We ran r2SCAN meta-GGA on a Ga atom (bonded to 4 O; 3.38 Å from the defect) at an O vacancy holding one H (charge +1; as H on metal; the missing O was bonded to 1 Ga and 3 Zn; nearest metals Ga at 1.8 Å, Zn at 2.1 Å, Zn at 2.3 Å, Zn at 2.8 Å and Zn at 2.9 Å) in InGaZnO4 (amorphous, quench rate = 270 K/ps) (remark: not checked against measurements; a learned potential made the glass; without the cell's charged background, about 0.2 eV higher per unit of positive charge; with the core hole its sign may differ) and found that its initial-state contribution to the Ga 1s binding energy shift from the average over Ga atoms in the defect-free film is 0.33 eV and its Ga 1s BE shift (initial state only, same atom, defective minus pristine) is 0.26 eV.